First-principles data

Crystal  Space group  Theory  Result
In2Ge3SiS2  P3m1  r2SCAN+rVV10  volume 24 Å3/atom
Cs3GaOS2  P21/c  DD-r2SCANH with spin-orbit coupling  difference between the lowest direct and fundamental band gaps (E_dir − E_g) in DD-r2SCANH 0.10 eV